{"formula": "niobium diboride (NbB2)", "sg": "I4_1/amd, no. 141", "xc": "r²SCAN", "room-temperature resistivity [μΩ·cm]": 9.4, "expt.": "NbB2 (P6/mmm): resistivity = 12 μΩ cm (293 K)"}
{"formula": "HfBi2O4S", "sg": "P2_1/c, no. 14", "xc": "r2SCAN+rVV10", "enthalpy of formation [eV/atom]": -2.12}
{"formula": "RuSr4O6", "sg": "R-3c, no. 167", "xc": "r²SCAN", "enthalpy of formation [eV/atom]": -2.58}
{"formula": "Pt2CuAl4", "sg": "R-3m", "case": "wavelength: 800, thickness: 10", "xc": "PBEsol", "b* (yellowness/blueness)": -2, "C* (CIE L*C*h)": 18, "integrated solar absorptance A_sol of an optically flat surface [%]": 30, "visible light transmittance of a film 10 nm thick [%]": 53, "width of the hyperbolic energy window [eV]": 0.00, "reflectance difference between polarizations at 800 nm [points]": 0}
{"formula": "ScNb5C6", "sg": "P4/mmm", "case": "spin-orbit: if heavy", "xc": "isotropic Eliashberg theory in r2SCAN", "superconducting transition temperature from isotropic Eliashberg theory [K]": 14.6}
{"formula": "Fe2BiSbO6", "sg": "R3, no. 146", "xc": "r2SCAN+U", "largest d33 over all crystal orientations [pC/N]": 134.7, "maximum longitudinal piezoelectric constant e33 [C/m2]": 3.90, "highest e31,f of a substrate-clamped film [C/m2]": 5.66, "hydrostatic piezoelectric charge coefficient [pC/N]": 40.9, "minimum principal piezoelectric strain coefficient for a field along the polar axis [pC/N]": 8.7, "maximum shear piezoelectric coefficient [pC/N]": 266.1}
{"formula": "Ti4Li2NaO8", "sg": "P-4m2, no. 115", "case": "wavelength: 555, thickness: 200", "xc": "r2SCAN, for the best-conducting or the mean polarisation", "lowest plasmon energy (best-conducting or mean polarization) [eV]": 2.06}
{"formula": "CsSbS2O8", "sg": "P-3, no. 147", "case": "(10-10) face", "xc": "r2SCAN+rVV10", "VBM depth below vacuum [eV]": 7.34}
{"formula": "TiTaRe2", "sg": "Fm-3m", "xc": "r²SCAN", "enthalpy of formation [eV/atom]": -0.51}
{"formula": "MoLiO2", "sg": "P-1, no. 2", "xc": "AMSET without the carriers' screening of phonons (r2SCAN's bands fitted to HSE06's, with spin-orbit coupling)", "AMSET electron drift mobility at T = 900 K [cm2/V·s]": 3, "(S²σ)_max (n-type, T = 900 K, AMSET) [μW/(cm K²)]": 12.9, "thermoelectric power from AMSET for 10¹⁹ electrons/cm³ at 900 K [μV K⁻¹]": -587, "zT_max (n-type, 900 K, assumed κ_lat)": 0.86, "polar optical phonon scattering rate of electrons in the pure crystal at 900 K [per ps]": 427.6, "ratio of POP to total scattering rate for electrons in the pristine crystal at T = 900 K [%]": 94}
{"formula": "ZnMg4S5", "sg": "R3m, no. 160", "xc": "r2SCAN, harmonic", "r2SCAN-calculated lowest optical vibrational frequency at Γ (minus sign for imaginary modes) [cm-1]": 49, "highest Γ-point phonon frequency without LO-TO splitting (r2SCAN) [cm-1]": 418, "ω_min at cell-doubling q-points (r2SCAN, negative if imaginary) [cm-1]": 25, "r²SCAN minimum phonon frequency (negative if imaginary, otherwise set to 0) [cm-1]": 0, "highest r2SCAN phonon frequency [cm-1]": 432, "r2SCAN phonon frequency averaged over all modes [cm-1]": 241}
{"formula": "Te9S", "sg": "P3_121, no. 152", "case": "temperature: 300", "xc": "Boltzmann equation in r2SCAN+rVV10", "Tr(κL)/3 at 300 K from DFT (r2SCAN) and the Boltzmann transport equation [W/m·K]": 1.06, "r2SCAN Boltzmann-equation mean phonon linewidth relative to frequency at 300 K [%]": 2.18, "relative coherence contribution to the lattice thermal conductivity at 300 K (BTE, r2SCAN) [%]": 16.68}
{"formula": "Cs2Pt", "sg": "Pn-3m", "xc": "HSE06", "theoretical bandgap energy [eV]": 0.71}
{"formula": "Ti3Se4", "sg": "P6_3/m, no. 176", "xc": "r2SCAN+D4, for the best-conducting or the mean polarisation", "remark": "above a zero of ε1 at 0.30 eV that is too damped to count", "lowest plasmon energy (best-conducting or mean polarization) [eV]": 7.60}
{"formula": "hafnium titanate (HfTiO4)", "sg": "I4_1/amd, no. 141", "xc": "HSE06", "theoretical bandgap energy [eV]": 5.30, "expt.": "HfTiO4 (orthorhombic, Pbcn): optical gap = 3.42 eV (nanostructure, nanocrystalline sputtered film, allowed indirect transition, optical transmission)"}
{"formula": "MoPt2", "sg": "Immm", "xc": "r²SCAN", "ρ [g cm⁻³]": 17.81, "signed distance to the hull of all other phases (positive above) [meV per atom]": -70, "E_coh per atom [eV/atom]": 6.03, "D(EF) [per eV per atom]": 0.60}